Simulation summary

At the r2SCAN meta-GGA level, AuCu3-type LaPb3 shows a density of 10.43 g/cm³, an energy relative to competing phases of -18 meV/atom, a cohesion energy of 3.65 eV atom⁻¹ and a DOS at the Fermi level of 0.74 per eV per atom. According to r2SCAN+U, scaled to measurement, MgZnGaS3Cl (P2/c) has a r2SCAN+U-derived photon energy of Mn(II) emission of 1.68 eV. At the a calculation of Ce³⁺'s light (r2SCAN+U ΔSCF and a learned potential's force constants) level, LiYAlPN4 (I-4, No. 82) shows a spectral width of each of the two Ce³⁺ luminescence bands at T = 300 K of 186 meV. According to r2SCAN meta-GGA, Ni2AuSn4 (R-3m, No. 166) has a density of 9.51 g/cm³, an energy relative to competing phases of -8 meV/atom, a cohesion energy of 3.86 eV atom⁻¹ and a DOS at the Fermi level of 0.36 per eV per atom.